{"formula": "Ir in contact with GaP(110)", "xc": "r²SCAN with HSE06 band edges", "remark": "this method failed a lab check: a barrier's change between two contacts on one III–V crystal; this method failed a lab check: a barrier's change between two nitrides or other such compounds on Si or Ge", "electron barrier [eV]": 1.24, "hole barrier [eV]": 0.997}
{"formula": "Sr in contact with Si(001)", "xc": "r²SCAN with HSE06 band edges", "electron barrier [eV]": 0.136, "hole barrier [eV]": 0.983}
{"formula": "SrSi in contact with SiGe(110)", "xc": "r²SCAN with HSE06 band edges", "electron barrier [eV]": 0.638, "hole barrier [eV]": 0.397}
{"formula": "Co(0001)/Li2CO3(001) interface", "xc": "r²SCAN+rVV10 with HSE06 band edges", "electron barrier [eV]": 4.38}
{"formula": "Pm-3m NiAl(110) on R3c BiFeO3(11-20)", "xc": "r²SCAN+rVV10 with HSE06 band edges", "remark": "this method failed a lab check: a barrier's change between two metals on one substrate", "electron barrier [eV]": 1.50, "hole barrier [eV]": 1.88}
{"formula": "α-In2Se3 monolayer (octahedral In down) supported on AuAl2(111)", "xc": "r²SCAN+rVV10 with HSE06 band edges", "remark": "the sheet didn't stay whole; this method failed a lab check: a barrier's change between two contacts, against spectra", "electron barrier [eV]": -0.478, "hole barrier [eV]": 2.02}
{"formula": "trigonal NiTe2(0001) on an orthorhombic SrGa2Te4(110) substrate, lattice match 2", "xc": "r²SCAN+rVV10 with HSE06 band edges", "remark": "this method failed a lab check: a barrier's change between two metals on one substrate", "electron barrier [eV]": 0.158, "hole barrier [eV]": 0.689}
{"formula": "I41md NbP(001) on P42/mnm MgH2(100)", "xc": "r²SCAN+rVV10 with HSE06 band edges", "remark": "this method failed a lab check: a barrier's change between two metals on one substrate", "electron barrier [eV]": 1.84, "hole barrier [eV]": 3.04}
{"formula": "C49-TiSi2 on InAs(001)", "xc": "r²SCAN with HSE06 band edges", "remark": "this method failed a lab check: a barrier's change between two contacts on one III–V crystal; this method failed a lab check: a barrier's change between two nitrides or other such compounds on Si or Ge", "electron barrier [eV]": -0.326, "hole barrier [eV]": 0.575}
{"formula": "PtSe2 monolayer supported on RuAl(110)", "xc": "r²SCAN+rVV10 with HSE06 band edges", "remark": "the sheet didn't stay whole; this method failed a lab check: a barrier's change between two contacts, against spectra", "electron barrier [eV]": 1.12, "hole barrier [eV]": 0.623}
{"formula": "Na on ZnTe(001)", "xc": "r²SCAN with HSE06 band edges", "remark": "this method failed a lab check: a barrier's change between two contacts on one III–V crystal; this method failed a lab check: a barrier's change between two nitrides or other such compounds on Si or Ge", "electron barrier [eV]": 0.268, "hole barrier [eV]": 1.69}
{"formula": "amorphous Y0.8P0.2O1.7/4H-SiC stack", "xc": "r²SCAN with hybrid band edges", "remark": "a learned potential made the glass; this method failed a lab check: barrier for electrons", "electron barrier [eV]": 0.914}
{"formula": "cubic Ni(110) on a hexagonal NaO(10-10) substrate", "xc": "r²SCAN+rVV10 with HSE06 band edges", "remark": "this method failed a lab check: a barrier's change between two metals on one substrate", "electron barrier [eV]": 1.12, "hole barrier [eV]": 2.85}
{"formula": "tetragonal MnIr(101) on a rhombohedral MgCN2(01-12) substrate", "xc": "r²SCAN+rVV10 with HSE06 band edges", "remark": "this method failed a lab check: a barrier's change between two metals on one substrate", "electron barrier [eV]": 2.51, "hole barrier [eV]": 2.52}
{"formula": "GaS monolayer supported on Mg(0001)", "xc": "r²SCAN+rVV10 with HSE06 band edges", "remark": "this method failed a lab check: a barrier's change between two contacts, against spectra", "electron barrier [eV]": 0.432, "hole barrier [eV]": 2.84}
{"formula": "P4/nmm PaAs2(001) on F-43m ZnTe(100)", "xc": "r²SCAN+rVV10 with HSE06 band edges", "remark": "this method failed a lab check: a barrier's change between two metals on one substrate", "electron barrier [eV]": 1.77, "hole barrier [eV]": 0.264}